Relaxed structures from a DFT study of these cases, among others:
- a bilayer of ZrSSe (Se-Zr-S from the bottom) on SnS2 in AbC AbC stacking; sites lettered from the bottom, anions in capitals, strained to a common lattice
- a bilayer of ZrSSe (Se-Zr-S from the bottom) on SnS2 in AbC BcA stacking; sites lettered from the bottom, anions in capitals, strained to a common lattice
- a bilayer of ZrSSe (Se-Zr-S from the bottom) on SnS2 midway between AbC AbC and AbC BcA stacking; sites lettered from the bottom, anions in capitals, strained to a common lattice
- a bilayer of ZrSSe (Se-Zr-S from the bottom) on SnS2 in AbC CaB stacking; sites lettered from the bottom, anions in capitals, strained to a common lattice
- a bilayer of ZrSSe (Se-Zr-S from the bottom) on SnS2 sliding from AbC AbC to AbC BcA stacking; sites lettered from the bottom, anions in capitals, strained to a common lattice
- a bilayer of ZrSSe (Se-Zr-S from the bottom) on SnS2 with its upper layer shifted 1/6 of the cell's long diagonal from AbC CaB stacking; sites lettered from the bottom, anions in capitals, strained to a common lattice
- a bilayer of ZrSSe (Se-Zr-S from the bottom) on SnS2 with its upper layer shifted 5/12 of the cell's long diagonal from AbC CaB stacking; sites lettered from the bottom, anions in capitals, strained to a common lattice
- a bilayer of ZrSSe (Se-Zr-S from the bottom) on SnS2 with its upper layer shifted 7/12 of the cell's long diagonal from AbC CaB stacking; sites lettered from the bottom, anions in capitals, strained to a common lattice

They can include metastable forms, forms that only their symmetry keeps from distorting, and reference structures, such as a clean host or a free molecule. Many lattices were held, and may come from another functional.

A free-standing sheet (3 S, 1 Se, 1 Sn and 1 Zr atoms), relaxed in r2SCAN+rVV10:
6
Lattice="3.1978 -1.8462 0 3.1978 1.8462 0 0 0 24" pbc="T T F"
S 0 0 7.153
Sn 2.132 0 8.608
S 4.264 0 10.063
Se 4.264 0 13.803
Zr 0 0 15.439
S 2.132 0 16.847

A free-standing sheet (3 S, 1 Se, 1 Sn and 1 Zr atoms), relaxed in r2SCAN+rVV10 with the layers' lateral shift held:
6
Lattice="3.1978 -1.8462 0 3.1978 1.8462 0 0 0 24" pbc="T T F"
S 0.006 0 7.295
Sn 2.135 0 8.75
S 4.255 0 10.207
Se 5.334 0 13.66
Zr 1.063 0 15.296
S 3.197 0 16.704

A free-standing sheet (3 S, 1 Se, 1 Sn and 1 Zr atoms), relaxed in r2SCAN+rVV10:
6
Lattice="3.1978 -1.8462 0 3.1978 1.8462 0 0 0 24" pbc="T T F"
S 0 0 7.5
Sn 2.132 0 8.955
S 4.264 0 10.411
Se 0 0 13.455
Zr 2.132 0 15.092
S 4.264 0 16.5

A free-standing sheet (3 S, 1 Se, 1 Sn and 1 Zr atoms), relaxed in r2SCAN+rVV10 with the layers' lateral shift held:
6
Lattice="3.1978 -1.8462 0 3.1978 1.8462 0 0 0 24" pbc="T T F"
S 6.391 0 7.459
Sn 2.129 0 8.914
S 4.271 0 10.37
Se 0.53 0 13.496
Zr 2.667 0 15.133
S 4.797 0 16.541

A free-standing sheet (3 S, 1 Se, 1 Sn and 1 Zr atoms), relaxed in r2SCAN+rVV10 with the layers' lateral shift held:
6
Lattice="3.1978 -1.8462 0 3.1978 1.8462 0 0 0 24" pbc="T T F"
S 6.393 0 7.417
Sn 2.13 0 8.872
S 4.268 0 10.328
Se 1.065 0 13.538
Zr 3.199 0 15.175
S 5.329 0 16.582

A free-standing sheet (3 S, 1 Se, 1 Sn and 1 Zr atoms), relaxed in r2SCAN+rVV10 with the layers' lateral shift held:
6
Lattice="3.1978 -1.8462 0 3.1978 1.8462 0 0 0 24" pbc="T T F"
S 0 0 7.426
Sn 2.132 0 8.88
S 4.264 0 10.336
Se 1.6 0 13.529
Zr 3.731 0 15.167
S 5.862 0 16.574

A free-standing sheet (3 S, 1 Se, 1 Sn and 1 Zr atoms), relaxed in r2SCAN+rVV10:
6
Lattice="3.1978 -1.8462 0 3.1978 1.8462 0 0 0 24" pbc="T T F"
S 0 0 7.448
Sn 2.132 0 8.902
S 4.264 0 10.359
Se 2.132 0 13.507
Zr 4.264 0 15.145
S 0 0 16.552

A free-standing sheet (3 S, 1 Se, 1 Sn and 1 Zr atoms), relaxed in r2SCAN+rVV10 with the layers' lateral shift held:
6
Lattice="3.1978 -1.8462 0 3.1978 1.8462 0 0 0 24" pbc="T T F"
S 6.391 0 7.287
Sn 2.129 0 8.742
S 4.27 0 10.198
Se 3.194 0 13.668
Zr 5.332 0 15.305
S 1.067 0 16.713

A free-standing sheet (3 S, 1 Se, 1 Sn and 1 Zr atoms), relaxed in rev-vdW-DF2:
6
Lattice="3.1992 -1.8471 0 3.1992 1.8471 0 0 0 24" pbc="T T F"
S 0 0 7.171
Sn 2.133 0 8.652
S 4.266 0 10.135
Se 4.266 0 13.767
Zr 0 0 15.419
S 2.133 0 16.828

A free-standing sheet (3 S, 1 Se, 1 Sn and 1 Zr atoms), relaxed in rev-vdW-DF2 with the layers' lateral shift held:
6
Lattice="3.1992 -1.8471 0 3.1992 1.8471 0 0 0 24" pbc="T T F"
S 0.009 0 7.314
Sn 2.137 0 8.795
S 4.253 0 10.279
Se 5.337 0 13.623
Zr 1.062 0 15.276
S 3.198 0 16.685

A free-standing sheet (3 S, 1 Se, 1 Sn and 1 Zr atoms), relaxed in rev-vdW-DF2:
6
Lattice="3.1992 -1.8471 0 3.1992 1.8471 0 0 0 24" pbc="T T F"
S 0 0 7.531
Sn 2.133 0 9.012
S 4.266 0 10.496
Se 0 0 13.405
Zr 2.133 0 15.059
S 4.266 0 16.469

A free-standing sheet (3 S, 1 Se, 1 Sn and 1 Zr atoms), relaxed in rev-vdW-DF2 with the layers' lateral shift held:
6
Lattice="3.1992 -1.8471 0 3.1992 1.8471 0 0 0 24" pbc="T T F"
S 6.392 0 7.488
Sn 2.129 0 8.969
S 4.276 0 10.453
Se 0.53 0 13.449
Zr 2.669 0 15.103
S 4.799 0 16.512

A free-standing sheet (3 S, 1 Se, 1 Sn and 1 Zr atoms), relaxed in rev-vdW-DF2 with the layers' lateral shift held:
6
Lattice="3.1992 -1.8471 0 3.1992 1.8471 0 0 0 24" pbc="T T F"
S 6.394 0 7.439
Sn 2.131 0 8.919
S 4.273 0 10.404
Se 1.065 0 13.498
Zr 3.201 0 15.152
S 5.332 0 16.561

A free-standing sheet (3 S, 1 Se, 1 Sn and 1 Zr atoms), relaxed in rev-vdW-DF2 with the layers' lateral shift held:
6
Lattice="3.1992 -1.8471 0 3.1992 1.8471 0 0 0 24" pbc="T T F"
S 6.398 0 7.44
Sn 2.133 0 8.92
S 4.267 0 10.405
Se 1.601 0 13.497
Zr 3.732 0 15.152
S 5.864 0 16.56

A free-standing sheet (3 S, 1 Se, 1 Sn and 1 Zr atoms), relaxed in rev-vdW-DF2:
6
Lattice="3.1992 -1.8471 0 3.1992 1.8471 0 0 0 24" pbc="T T F"
S 0 0 7.462
Sn 2.133 0 8.941
S 4.266 0 10.427
Se 2.133 0 13.475
Zr 4.266 0 15.13
S 0 0 16.538

A free-standing sheet (3 S, 1 Se, 1 Sn and 1 Zr atoms), relaxed in rev-vdW-DF2 with the layers' lateral shift held:
6
Lattice="3.1992 -1.8471 0 3.1992 1.8471 0 0 0 24" pbc="T T F"
S 6.393 0 7.301
Sn 2.13 0 8.782
S 4.274 0 10.265
Se 3.195 0 13.637
Zr 5.334 0 15.289
S 1.068 0 16.698

A free-standing sheet (3 S, 1 Se, 1 Sn and 1 Zr atoms), relaxed in optB86b-vdW:
6
Lattice="3.1941 -1.8441 0 3.1941 1.8441 0 0 0 24" pbc="T T F"
S 0 0 7.168
Sn 2.129 0 8.649
S 4.259 0 10.133
Se 4.259 0 13.765
Zr 0 0 15.419
S 2.129 0 16.831

A free-standing sheet (3 S, 1 Se, 1 Sn and 1 Zr atoms), relaxed in optB86b-vdW with the layers' lateral shift held:
6
Lattice="3.1941 -1.8441 0 3.1941 1.8441 0 0 0 24" pbc="T T F"
S 0.008 0 7.308
Sn 2.134 0 8.79
S 4.246 0 10.274
Se 5.329 0 13.624
Zr 1.06 0 15.278
S 3.193 0 16.691

A free-standing sheet (3 S, 1 Se, 1 Sn and 1 Zr atoms), relaxed in optB86b-vdW:
6
Lattice="3.1941 -1.8441 0 3.1941 1.8441 0 0 0 24" pbc="T T F"
S 0 0 7.521
Sn 2.129 0 9.002
S 4.259 0 10.487
Se 0 0 13.41
Zr 2.129 0 15.066
S 4.259 0 16.479

A free-standing sheet (3 S, 1 Se, 1 Sn and 1 Zr atoms), relaxed in optB86b-vdW with the layers' lateral shift held:
6
Lattice="3.1941 -1.8441 0 3.1941 1.8441 0 0 0 24" pbc="T T F"
S 6.382 0 7.479
Sn 2.126 0 8.961
S 4.268 0 10.445
Se 0.529 0 13.452
Zr 2.665 0 15.108
S 4.791 0 16.52

A free-standing sheet (3 S, 1 Se, 1 Sn and 1 Zr atoms), relaxed in optB86b-vdW with the layers' lateral shift held:
6
Lattice="3.1941 -1.8441 0 3.1941 1.8441 0 0 0 24" pbc="T T F"
S 6.384 0 7.431
Sn 2.127 0 8.912
S 4.265 0 10.397
Se 1.064 0 13.5
Zr 3.196 0 15.156
S 5.323 0 16.568

A free-standing sheet (3 S, 1 Se, 1 Sn and 1 Zr atoms), relaxed in optB86b-vdW with the layers' lateral shift held:
6
Lattice="3.1941 -1.8441 0 3.1941 1.8441 0 0 0 24" pbc="T T F"
S 0 0 7.432
Sn 2.129 0 8.913
S 4.259 0 10.398
Se 1.598 0 13.499
Zr 3.726 0 15.156
S 5.855 0 16.567

A free-standing sheet (3 S, 1 Se, 1 Sn and 1 Zr atoms), relaxed in optB86b-vdW:
6
Lattice="3.1941 -1.8441 0 3.1941 1.8441 0 0 0 24" pbc="T T F"
S 0 0 7.455
Sn 2.129 0 8.935
S 4.259 0 10.42
Se 2.129 0 13.477
Zr 4.259 0 15.134
S 0 0 16.545

A free-standing sheet (3 S, 1 Se, 1 Sn and 1 Zr atoms), relaxed in optB86b-vdW with the layers' lateral shift held:
6
Lattice="3.1941 -1.8441 0 3.1941 1.8441 0 0 0 24" pbc="T T F"
S 6.383 0 7.295
Sn 2.127 0 8.776
S 4.267 0 10.261
Se 3.19 0 13.637
Zr 5.326 0 15.292
S 1.066 0 16.704

A free-standing sheet (3 S, 1 Se, 1 Sn and 1 Zr atoms), relaxed in LDA:
6
Lattice="3.1502 -1.8188 0 3.1502 1.8188 0 0 0 24" pbc="T T F"
S 0 0 7.243
Sn 2.1 0 8.707
S 4.2 0 10.175
Se 4.2 0 13.72
Zr 0 0 15.358
S 2.1 0 16.756

A free-standing sheet (3 S, 1 Se, 1 Sn and 1 Zr atoms), relaxed in LDA with the layers' lateral shift held:
6
Lattice="3.1502 -1.8188 0 3.1502 1.8188 0 0 0 24" pbc="T T F"
S 0.008 0 7.399
Sn 2.104 0 8.864
S 4.189 0 10.333
Se 5.254 0 13.563
Zr 1.047 0 15.201
S 3.15 0 16.599

A free-standing sheet (3 S, 1 Se, 1 Sn and 1 Zr atoms), relaxed in LDA:
6
Lattice="3.1502 -1.8188 0 3.1502 1.8188 0 0 0 24" pbc="T T F"
S 0 0 7.644
Sn 2.1 0 9.108
S 4.2 0 10.579
Se 0 0 13.315
Zr 2.1 0 14.957
S 4.2 0 16.356

A free-standing sheet (3 S, 1 Se, 1 Sn and 1 Zr atoms), relaxed in LDA with the layers' lateral shift held:
6
Lattice="3.1502 -1.8188 0 3.1502 1.8188 0 0 0 24" pbc="T T F"
S 6.292 0 7.599
Sn 2.096 0 9.063
S 4.213 0 10.534
Se 0.522 0 13.361
Zr 2.629 0 15.002
S 4.725 0 16.401

A free-standing sheet (3 S, 1 Se, 1 Sn and 1 Zr atoms), relaxed in LDA with the layers' lateral shift held:
6
Lattice="3.1502 -1.8188 0 3.1502 1.8188 0 0 0 24" pbc="T T F"
S 6.295 0 7.542
Sn 2.097 0 9.005
S 4.209 0 10.476
Se 1.048 0 13.419
Zr 3.153 0 15.06
S 5.249 0 16.457

A free-standing sheet (3 S, 1 Se, 1 Sn and 1 Zr atoms), relaxed in LDA with the layers' lateral shift held:
6
Lattice="3.1502 -1.8188 0 3.1502 1.8188 0 0 0 24" pbc="T T F"
S 6.299 0 7.538
Sn 2.1 0 9.001
S 4.202 0 10.472
Se 1.575 0 13.422
Zr 3.676 0 15.064
S 5.774 0 16.461

A free-standing sheet (3 S, 1 Se, 1 Sn and 1 Zr atoms), relaxed in LDA:
6
Lattice="3.1502 -1.8188 0 3.1502 1.8188 0 0 0 24" pbc="T T F"
S 0 0 7.559
Sn 2.1 0 9.021
S 4.2 0 10.493
Se 2.1 0 13.401
Zr 4.2 0 15.045
S 0 0 16.44

A free-standing sheet (3 S, 1 Se, 1 Sn and 1 Zr atoms), relaxed in LDA with the layers' lateral shift held:
6
Lattice="3.1502 -1.8188 0 3.1502 1.8188 0 0 0 24" pbc="T T F"
S 6.297 0 7.382
Sn 2.098 0 8.846
S 4.206 0 10.315
Se 3.148 0 13.58
Zr 5.251 0 15.219
S 1.051 0 16.617

A free-standing sheet (3 S, 1 Se, 1 Sn and 1 Zr atoms), relaxed in r2SCAN+rVV10 with the layers' lateral shift held:
6
Lattice="3.1978 -1.8462 0 3.1978 1.8462 0 0 0 24" pbc="T T F"
S 3.196 1.84 7.364
Sn 2.131 -0.003 8.819
S 4.267 0.009 10.275
Se 1.065 0.457 13.591
Zr 3.199 0.464 15.228
S 5.329 0.463 16.635
